Calculated properties

When an Al substitutional on Zn in ZnInGaO4 [R3m] (ordered model, charge +1) is calculated with PBEsol (partly with r²SCAN force constants) + T-matrix (remark: not checked against measurements; the defect's scattering is probably a little low; a charged defect's resonance can depend on the cell's size; the real, disordered material conducts heat much less well), the lowest phonon scattering resonance frequency (sharp or broad) from phase-shift analysis is 4.6 THz.

We ran r²SCAN + T-matrix on a Li substitutional on In in cubic InAs [F-43m] (charge -2) (remark: not checked against measurements; the defect's scattering is probably a little low; a charged defect's resonance can depend on the cell's size; the change in the bonds probably reaches beyond the atoms calculated; the host's gap nearly or wholly closes in this functional) and found that its lowest phonon scattering resonance frequency (sharp or broad) from phase-shift analysis is 2.3 THz.

We ran r²SCAN + T-matrix on interstitial N in Si-I (neutral, 1 unpaired electron) (remark: not checked against measurements; leaves out scattering by the defect's spin or reorientation) and found that its lowest phonon scattering resonance frequency (sharp or broad) from phase-shift analysis is 3.4 THz.

When gallium vacancies in α-Ga2O3 (charge -3) is calculated with r²SCAN + T-matrix (remark: not checked against measurements; the defect's scattering is probably a little low; a charged defect's resonance can depend on the cell's size; the change in the bonds probably reaches beyond the atoms calculated; a lower structure may have been missed; this charge state may not be the stable one), the lowest phonon scattering resonance frequency (sharp or broad) from phase-shift analysis is 4.0 THz.

We ran HSE06 (partly with r²SCAN force constants) + T-matrix on a C substitutional on Al in alpha-Al2O3 [R-3c] (charge +1, C relaxed off the site) (remark: not checked against measurements; the defect's scattering is probably a little low; a charged defect's resonance can depend on the cell's size) and found that its lowest phonon scattering resonance frequency (sharp or broad) from phase-shift analysis is 7.6 THz.

We ran HSE06 (partly with r²SCAN force constants) + T-matrix on interstitial H in bromellite (BeO) (charge +1) (remark: not checked against measurements; the defect's scattering is probably a little low; a charged defect's resonance can depend on the cell's size; rough, as an atom is too loosely held to be harmonic) and found that its lowest phonon scattering resonance frequency (sharp or broad) from phase-shift analysis is 4.5 THz.

We ran HSE06 (partly with r²SCAN force constants) + T-matrix on a Ru substitutional on C in 4H-SiC [P6_3mc] (4H polytype, quasi-cubic (k) C site, neutral) (remark: not checked against measurements; from a small supercell, whose images affect the defect strongly; rough, as it relaxed to another structure than r2SCAN's; that move may be an artifact of one k-point) and found that its lowest phonon scattering resonance frequency (sharp or broad) from phase-shift analysis is 3.5 THz.

When a Sb substitutional on P in B3 AlP (neutral) is calculated with PBEsol (partly with r²SCAN force constants) + T-matrix (remark: not checked against measurements), the lowest phonon scattering resonance frequency (sharp or broad) from phase-shift analysis is 2.3 THz.